## Sn2ZnY (space group P4/nmm)
r2SCAN results
percent change of axes for 1 percent of volume (a): 0.27
percent change of axes for 1 percent of volume (c): 0.46

## Al5Mo (space group P6322)
r2SCAN results
percent change of axes for 1 percent of volume (a): 0.35
percent change of axes for 1 percent of volume (c): 0.29

## Cr5Ba5O14 (space group C2/m)
r²SCAN+U results
percent change of axes for 1 percent of volume (a): 0.36
percent change of axes for 1 percent of volume (b): 0.36
percent change of axes for 1 percent of volume (c): 0.28

## α-copper nitrate
r2SCAN results
percent change of axes for 1 percent of volume (a): 0.24
percent change of axes for 1 percent of volume (b): 0.24
percent change of axes for 1 percent of volume (c): 0.52

## K2NiF4-type barium orthostannate
r2SCAN results
percent change of axes for 1 percent of volume (a): 0.35
percent change of axes for 1 percent of volume (c): 0.30

## Ir2SrGe2 (space group I4/mmm)
r2SCAN results
percent change of axes for 1 percent of volume (a): 0.19
percent change of axes for 1 percent of volume (c): 0.62

## zuktamrurite (iron diphosphide)
r2SCAN results
percent change of axes for 1 percent of volume (a): 0.23
percent change of axes for 1 percent of volume (b): 0.31
percent change of axes for 1 percent of volume (c): 0.46

## Mn2Sr2O5 (space group Pbam)
r²SCAN+U results
percent change of axes for 1 percent of volume (a): 0.40
percent change of axes for 1 percent of volume (b): 0.39
percent change of axes for 1 percent of volume (c): 0.21